Simulation summary

interstitial H near the interface of SiO2 on relaxed Si0.75Ge0.25(001), within amorphous SiO2, 5.8 Å off interface 2, attached to 1 O in charge state q = +1, to 1 Si in charge state q = -1 by HISS (remark: one site in one model; its depth differs with its charge; the same calculation in HSE06 missed its lab check) → transition level above valence band of Si0.75Ge0.25 (+1/-1) 0.72 eV